Crystal  Case  Functional  Remark  Thermodynamic threshold (T = 0 K) [eV]
gas-phase dissociative electron attachment e⁻ + HfCp(NMe2) → HfCp⁻ + NMe2  -  CCSD(T)//ωB97X-D3(BJ)  not checked against measurements; spin-contaminated  3.43
gas-phase dissociative electron attachment e⁻ + TiCl3(dmae) → TiCl3 + dmae⁻  dmae: 2-dimethylaminoethoxo  B2GP-PLYP-D3(BJ)//ωB97X-D3(BJ)  not checked against measurements  2.97
gas-phase dissociative electron attachment e⁻ + MoO2(OiPr) → MoO(OiPr)⁻ + O  -  CCSD(T)//ωB97X-D3(BJ)  not checked against measurements; some of this molecule's thresholds have a large triples correction  5.41
gas-phase dissociative ionization e⁻ + GeCl3(OEt) → GeCl2(OEt) + Cl⁺ + 2 e⁻  -  CCSD(T)//ωB97X-D3(BJ)  not checked against measurements  16.86
gas-phase ion-pair formation e⁻ + PhCF3 → C7H4F3⁺ (SMILES FC(F)(F)c1[c]cccc1) + H⁻ + e⁻  parent molecule: trifluoromethylbenzene  CCSD(T)//ωB97X-D3(BJ)  not checked against measurements  12.93
gas-phase dissociative electron attachment e⁻ + Mg(OH)(Me-amd) → Mg(Me-amd) + OH⁻  Me-amd: N,N'-dimethylacetamidinato  B2GP-PLYP-D3(BJ)//ωB97X-D3(BJ)  not checked against measurements  3.16
gas-phase ion-pair formation e⁻ + TiCl2(NMe2)2 → TiCl2(NMe2)⁻ + NMe2⁺ (rearranged) + e⁻  -  PBE0-D3(BJ)//ωB97X-D3(BJ)  not checked against measurements  7.77
gas-phase ion-pair formation e⁻ + AuMe(PMe3) → Au(PMe3)⁺ + CH3⁻ + e⁻  -  CCSD(T)//ωB97X-D3(BJ)  not checked against measurements  8.83
gas-phase ion-pair formation e⁻ + Ru(CO)4(NCMe) → Ru(CO)3(NCMe)⁻ (rearranged) + CO⁺ + e⁻  NCMe: acetonitrile  ωB97M-V//ωB97X-D3(BJ)  not checked against measurements  14.35
gas-phase ion-pair formation e⁻ + Cr(CO)5(CNMe) → Cr(CO)4(CNMe)⁻ + CO⁺ + e⁻  CNMe: methyl isocyanide  ωB97M-V//ωB97X-D3(BJ)  not checked against measurements  14.49
gas-phase ion-pair formation e⁻ + Si(NMe2)3(OMe) → Si(NMe2)2(OMe)⁻ + NMe2⁺ (rearranged) + e⁻  -  PBE0-D3(BJ)//ωB97X-D3(BJ)  not checked against measurements  8.98
gas-phase ion-pair formation e⁻ + Co(CO)(NO)(py) → Co(NO)(py)⁻ (rearranged) + CO⁺ + e⁻  py: pyridine  B2GP-PLYP-D3(BJ)//ωB97X-D3(BJ)  not checked against measurements  14.17
electron-induced charge-separating dissociation of the isolated Co(CO)2(NO)(THF) complex into Co(CO)2(NO)⁻ and THF⁺, with the electron scattered  thf: tetrahydrofuran  ωB97M-V//ωB97X-D3(BJ)  not checked against measurements; spin-contaminated  8.42
electron-impact ionization of the gaseous tetrahydrofuran adduct of WCl5 with loss of neutral THF, giving WCl5⁺ and 2 electrons  thf: tetrahydrofuran  B2GP-PLYP-D3(BJ)//ωB97X-D3(BJ)  not checked against measurements  9.59
the gas-phase dissociative electron attachment e⁻ + OsOF4 → OsOF3⁻ + F  -  CCSD(T)//ωB97X-D3(BJ)  not checked against measurements; some of this molecule's thresholds have a large triples correction  0.04
gas-phase dissociative ionization e⁻ + Hf(NMe2)3(O2CH) → Hf(NMe2)2(O2CH)⁺ + NMe2 + 2 e⁻  -  r2SCAN-D4//ωB97X-D3(BJ)  not checked against measurements  9.08
the gas-phase ion-pair formation e⁻ + VPhCl3 → VPhCl2⁺ (rearranged) + Cl⁻ + e⁻  -  PBE0-D3(BJ)//ωB97X-D3(BJ)  not checked against measurements  7.76
the gas-phase dissociative electron attachment e⁻ + TiCl3(hmds) → TiCl2(hmds) + Cl⁻  hmds: bis(trimethylsilyl)amido  PBE0-D3(BJ)//ωB97X-D3(BJ)  not checked against measurements  0.38
gas-phase ion-pair formation e⁻ + CoCp(C2Me2) → Co(C2Me2)⁺ + Cp⁻ + e⁻  C2Me2: 2-butyne  ωB97M-V//ωB97X-D3(BJ)  not checked against measurements; a ground state's spin is unsure  7.93
the gas-phase dissociative ionization e⁻ + ScPhCl2 → ScPhCl⁺ + Cl + 2 e⁻  -  B2GP-PLYP-D3(BJ)//ωB97X-D3(BJ)  not checked against measurements  11.41
reaction CoF(CO)3(g) + e⁻ → CoF(CO)2⁻(g) + CO⁺(g) + e⁻  -  CCSD(T)//ωB97X-D3(BJ)  not checked against measurements; some of this molecule's thresholds have a large triples correction; a ground state's spin is unsure  13.10
gas-phase dissociative electron attachment e⁻ + SnHEt3 → SnEt3⁻ + H  -  CCSD(T)//ωB97X-D3(BJ)  not checked against measurements  1.55
the gas-phase dissociative ionization e⁻ + AlCl2(OCH2CF3) → AlCl2 + OCH2CF3⁺ (rearranged) + 2 e⁻  -  CCSD(T)//ωB97X-D3(BJ)  not checked against measurements  12.93
gas-phase dissociative electron attachment e⁻ + LaH(iPr)2 → LaH(iPr) + iPr⁻  -  PBE0-D3(BJ)//ωB97X-D3(BJ)  not checked against measurements  2.81